skutterudite Ge3Rh2Se3 by r2SCAN => energy separation between the two highest valence bands 0.92 eV
C14H17N5OS2Zn (space group P-1) by r2SCAN+rVV10 => energy separation between the two highest valence bands 0.00 eV
AgO8RbS2 (space group P-1, no. 2) by r2SCAN => energy separation between the two highest valence bands 0.04 eV
C22H32N2O5 (space group P1) by r2SCAN+rVV10 => energy separation between the two highest valence bands 0.04 eV
Ba2ZrTiO6 (space group Fm-3m) by r2SCAN => energy separation between the two highest valence bands 0.00 eV
KO12P3Zn4 (space group Pccn, no. 56) by r2SCAN => energy separation between the two highest valence bands 0.00 eV
Zr6CCl14 (space group Cmce) by r2SCAN => energy separation between the two highest valence bands 0.00 eV
AtOTb (space group P4/nmm, no. 129) by r2SCAN+rVV10 => energy separation between the two highest valence bands 0.00 eV
calcite (CCaO3) by r2SCAN => energy separation between the two highest valence bands 0.04 eV
Al4B6Ba3FK3Li2O20 (space group P-62c, no. 190) by r2SCAN => energy separation between the two highest valence bands 0.00 eV
Ag2F6PdZn (space group P21/c, no. 14) by r2SCAN => energy separation between the two highest valence bands 0.00 eV
ClHRa (space group P4/nmm, no. 129) by r2SCAN+rVV10 => energy separation between the two highest valence bands 0.03 eV
Ge2InKO6 (space group C2/c, no. 15) by r2SCAN => energy separation between the two highest valence bands 0.00 eV
K2PrZr(PO4)3 (space group P213) by r2SCAN => energy separation between the two highest valence bands 0.00 eV
CrFKO3 (space group P1, no. 1) by r2SCAN => energy separation between the two highest valence bands 0.06 eV
NaTbSi2O6 (space group P21/c) by r2SCAN => energy separation between the two highest valence bands 0.00 eV
BaO6SnTe (space group P-31c, no. 163) by r2SCAN => energy separation between the two highest valence bands 0.00 eV
ClHoO4W (space group C2/m, no. 12) by r2SCAN => energy separation between the two highest valence bands 0.24 eV
Al2Br8Sn (space group C2/m, no. 12) by r2SCAN+rVV10 => energy separation between the two highest valence bands 0.54 eV
As4Ca3In2 (space group Pnnm, no. 58) by r2SCAN+rVV10 => energy separation between the two highest valence bands 0.08 eV
Br8Tl2Zn (space group C2/m, no. 12) by r2SCAN+rVV10 => energy separation between the two highest valence bands 0.00 eV
Zn2P4O12·8H2O (space group P-1, no. 2) by r2SCAN => energy separation between the two highest valence bands 0.01 eV
ice XI (H2O) by r2SCAN+rVV10 => energy separation between the two highest valence bands 0.00 eV
C5H6FN3O3 (space group P21/m) by r2SCAN+rVV10 => energy separation between the two highest valence bands 0.17 eV
ordered Rb1.5K0.5Po (space group P-4m2, no. 115) by r2SCAN+rVV10 => energy separation between the two highest valence bands 0.00 eV
C18H18O6Zn (space group C2) by r2SCAN+rVV10 => energy separation between the two highest valence bands 0.00 eV
SiP2Se6 (space group R3) by r2SCAN+rVV10 => energy separation between the two highest valence bands 0.03 eV
BaBiLaO6Sr (space group P222, no. 16) by r2SCAN => energy separation between the two highest valence bands 0.00 eV
Dy2Sn2O7 (space group Fd-3m) by r2SCAN => energy separation between the two highest valence bands 0.00 eV
CeO8Sc2W (space group Cmmm, no. 65) by r2SCAN => energy separation between the two highest valence bands 0.12 eV
BiSbSe2Te (space group R3m, no. 160) by r2SCAN+rVV10 => energy separation between the two highest valence bands 1.06 eV
Br2ILi2Rb (space group P21/m, no. 11) by r2SCAN+rVV10 => energy separation between the two highest valence bands 0.00 eV